Computed values

trigonal Y9In3O2 [P-3m1], +1.8% [11-20]/[1-100] shear strain / r2SCAN / avg. NN distance rNN 2.607 Å / minimum distance from Y to its nearest neighbors 2.356 Å / first-shell Y bond distance (max.) 2.434 Å
trigonal Hf6CN2 [P-31m], (10-10) in-plane biaxial strain of -1.5%, no out-of-plane cell relaxation / r2SCAN / avg. NN distance rNN 2.232 Å / minimum distance from C to its nearest neighbors 2.239 Å / first-shell C bond distance (max.) 2.262 Å
monoclinic Sn3Se2Te [P2/m], in the Ge3Se2Te lattice / r2SCAN / avg. NN distance rNN 2.838 Å / mean distance between the tin site and the 6 closest atoms 2.871 Å
MnP-type WP, +5.4% [001]/[100] shear strain / r2SCAN / avg. NN distance rNN 2.438 Å / minimum distance from W to its nearest neighbors 2.407 Å / first-shell W bond distance (max.) 2.603 Å
Nb2S2SeTe, two-dimensional crystal / r2SCAN / avg. NN distance rNN 2.544 Å / out-of-plane distance between the outermost atoms 3.456 Å / lattice parameter along the a axis 3.469 Å / lattice parameter b 6.023 Å / mean distance between the niobium site and the 6 closest atoms 2.596 Å
C3Br3N3 [C2/c], on the lattice of C3Cl3N3 / rVV10 / avg. NN distance rNN 1.522 Å / average first-shell bond length around the Br site 1.893 Å
V8Ge [I4/mmm], on the lattice of Mn8Ge / r2SCAN / avg. NN distance rNN 2.419 Å / mean distance between the vanadium site and the 12 closest atoms 2.490 Å
MgSc2S4 [R-3m], +1.8% shear strain between [11-20] and [1-100] / r2SCAN+D3(BJ) / avg. NN distance rNN 2.418 Å / minimum distance from S to its nearest neighbors 2.341 Å / first-shell S bond distance (max.) 2.471 Å
rhombohedral MoS2, +1.5% [1-100]/[0001] shear strain / HSE06+D3 / avg. NN distance rNN 2.380 Å / minimum distance from Mo to its nearest neighbors 2.380 Å / first-shell Mo bond distance (max.) 2.382 Å
orthorhombic Mg2Ni2Al [Immm], +4.5% [001]/[100] shear strain / r2SCAN / avg. NN distance rNN 2.480 Å / minimum distance from Al to its nearest neighbors 2.346 Å / first-shell Al bond distance (max.) 2.346 Å
tetragonal CaFeIrGe2 [I-4m2], (100) in-plane biaxial strain of +1.5%, no out-of-plane cell relaxation / r2SCAN / avg. NN distance rNN 2.609 Å / minimum distance from Fe to its nearest neighbors 2.467 Å / first-shell Fe bond distance (max.) 2.481 Å
tetragonal BaLa4Y4 [I4/mmm], in the BaSr4Y4 lattice / PBEsol / avg. NN distance rNN 3.682 Å / mean distance between the lanthanum site and the 12 closest atoms 3.795 Å
body-centered cubic Ag, +3.6% strain along [001], no Poisson relaxation / r2SCAN / avg. NN distance rNN 2.864 Å / minimum distance from Ag to its nearest neighbors 2.864 Å / first-shell Ag bond distance (max.) 2.864 Å
Mg5Ag6Al [Immm], on the lattice of Mg5Ag6In / r2SCAN / avg. NN distance rNN 2.820 Å / mean distance between the aluminum site and the 14 closest atoms 3.033 Å
monoclinic W3AgO8 [C2/m], in the Cr3AgO8 lattice / PBEsol / avg. NN distance rNN 1.876 Å / average first-shell bond length around the W site 1.861 Å
hexagonal Cs2AgAuSe2 [P-6m2], in the Cs2AgAuTe2 lattice / PBEsol / avg. NN distance rNN 3.116 Å / mean distance between the selenium site and the 3 closest atoms 2.730 Å
cubic Be4FeGe [F-43m], in the Be4FeSi lattice / r2SCAN / avg. NN distance rNN 2.161 Å / mean distance between the germanium site and the 16 closest atoms 2.438 Å
MoCo5 [Cmmm] / PBEsol / avg. NN distance rNN 2.456 Å / lattice parameter along the a axis 3.530 Å / lattice parameter c 3.526 Å / mean distance between the cobalt site and the 12 closest atoms 2.490 Å
CaCdAs [C2/m], on the lattice of CaZnAs / HSE06 / avg. NN distance rNN 2.698 Å / mean distance between the cadmium site and the 4 closest atoms 2.708 Å
orthorhombic ordered Sn0.375Si0.625 [Pmm2], in the Ge3Si5 lattice / r2SCAN / avg. NN distance rNN 2.331 Å / mean distance between the tin site and the 4 closest atoms 2.492 Å
cubic CaSi2 [P4332], in the SrSi2 lattice / r2SCAN / avg. NN distance rNN 2.681 Å / mean distance between the calcium site and the 8 closest atoms 3.276 Å
HfTiTa2Si8 [P2], +2.25% shear strain between [001] and [010] / r2SCAN / avg. NN distance rNN 2.548 Å / minimum distance from Ta to its nearest neighbors 2.600 Å / first-shell Ta bond distance (max.) 3.299 Å
trigonal ordered Al0.5Ga0.5N [P3m1], +2.4% strain along [0001], no Poisson relaxation / PBEsol / avg. NN distance rNN 1.925 Å / minimum distance from N to its nearest neighbors 1.916 Å / first-shell N bond distance (max.) 1.989 Å
YAl2GaN4 [Cmmm], on the lattice of ScAl2GaN4 / HSE06 / avg. NN distance rNN 2.061 Å / mean distance between the yttrium site and the 6 closest atoms 2.196 Å